Q: What does HSE06 give for Sn4SeTe3 (Cmmm)?
A: The theoretical HOMO-LUMO gap is 0.000 eV.

Q: What does r2SCAN50 give for Si substituting for O (site 3 of 3) in MoO3-II (P21/m) (1 in 24)?
A: The theoretical HOMO-LUMO gap is 0.000 eV.

Task: estimate the PBEsol result for a neutral indium monovacancy (V_In) (site 3 of 3) in AlIn6Sb7 (Imm2, No. 44) (28-atom cell).
Answer: theoretical HOMO-LUMO gap 0.000 eV

Task: estimate the DD-r2SCANH result for Sb substituting for Te in NaInSeTe (Cc) (1 in 8).
Answer: theoretical HOMO-LUMO gap 1.801 eV, total spin magnetic moment of the cell 1 μ_B and largest local magnetic moment (spin contribution) 0.485 μ_B

Q: What does DD-r2SCANH give for vanadium on the titanium site in TiCaGeO5 (C2/c, No. 15) (1 in 4)?
A: The theoretical HOMO-LUMO gap is 4.336 eV, the total spin magnetic moment of the cell is 1 μ_B and the largest local magnetic moment (spin contribution) is 0.863 μ_B.

Task: estimate the AM05 result for selenium on the arsenic site (Se_As) (site 2 of 3) in Al5InN3As3 (Cm, No. 8) (1 in 9).
Answer: theoretical HOMO-LUMO gap 0.000 eV

Task: estimate the HISS result for phosphorus on the nitrogen site (P_N) (next to 3 Ga and 1 In) in ordered In0.5Ga1.5NAs (R3m, No. 160) (1 in 8).
Answer: theoretical HOMO-LUMO gap 0.053 eV

Task: estimate the WC result for a neutral gallium-on-phosphorus antisite (Ga_P) (site 1 of 5) in Ga6P5Sb (P3m1, No. 156) (48-atom cell).
Answer: theoretical HOMO-LUMO gap 0.000 eV